crystal; symmetry; case; method; remark; result
monoclinic C4Se6; P2_1/c; -; rVV10; -; volume 22 Å³/atom
LaRuCoSi2; I-4m2; -; hybrid DFT (HSE06); -; calculated band gap 0.0 eV
tetragonal Ca2Mo2NO5; P4/mmm; -; PBEsol+DMFT; -; "largest lasting moment of a d shell in the paramagnet 0.198 μB; largest instantaneous moment of a d shell 1.661 μB; mass enhancement of the quasiparticles 1.236"
tetragonal TiMoWO9; P4mm; -; r²SCAN+rVV10; -; "density of states within about 0.4 eV of the Fermi level 0.304 states/eV per atom; spin polarisation near the Fermi level -61.54 %; largest spin moment on one atom 0.644 μB"
orthorhombic RuW3Ni2Cu2Al8; Fmmm; -; hybrid DFT (HSE06); -; "density of states within about 0.4 eV of the Fermi level 0.353 states/eV per atom; shear modulus (Hill average) 71.74 GPa; Young's modulus (Hill average) 188.1 GPa; Poisson's ratio (Hill average) 0.311; longitudinal speed of sound in a polycrystal 5.569 km/s; transverse speed of sound in a polycrystal 2.917 km/s"
tetragonal Mn6GaGe; P4/mmm; under biaxial strain of +2% in the (100) plane; HSEsol; doubtful; volume 16 Å³/atom
tetragonal Pt3Ni; P4/mmm; ε_[001] = +0.8%, uniaxial; PBEsol+DMFT; -; "largest lasting moment of a d shell in the paramagnet 0.346 μB; largest instantaneous moment of a d shell 1.065 μB; mass enhancement of the quasiparticles 1.313"
Mg4CoCu3; P4/mmm; -; LAK; -; magnetic moment 0.2 μB/atom
monoclinic Sc5SiSeS3; Cm; -; hybrid DFT (HSE06); -; volume 19 Å³/atom
W2ZnC; R-3m; -; DFT (r2SCAN); -; "elastic constant C13 165.0 GPa; elastic constant C33 359.3 GPa; elastic constant C44 68.17 GPa; Poisson's ratio (Hill average) 0.337; longitudinal speed of sound in a polycrystal 4.876 km/s; transverse speed of sound in a polycrystal 2.418 km/s"
rhombohedral SrPdP2O6; R3; -; MACE-MPA-0 (machine-learned potential); doubtful: it relaxed to a cell whose proportions differ from the given one's by over 8%; "elastic constant C11 60.67 GPa; elastic constant C12 26.15 GPa; elastic constant C13 7.71 GPa; elastic constant C33 14.59 GPa; elastic constant C44 0.26 GPa"
orthorhombic SrB2S4; Cccm; -; rSCAN; -; calculated band gap 2.7 eV
SnPtS2Te2; P2/m; -; DFT (LDA); -; density of states within about 0.2 eV of the Fermi level 0.300 states/eV per atom
tetragonal PtNi4Al5; P4/m; -; RPA@r²SCAN; doubtful: it includes the strain energy of another functional's geometry; formation energy -0.7 eV/atom
PtC2O4; P21/c; -; DFT (r2SCAN); doubtful; electron effective mass 1.96 m_e
tetragonal Ru2CoPt4Cu; P4/mmm; under biaxial strain of -1% in the (001) plane; hybrid DFT (HSE06); -; "density of states within about 0.2 eV of the Fermi level 0.498 states/eV per atom; spin polarisation near the Fermi level 11.31 %; largest spin moment on one atom 2.398 μB"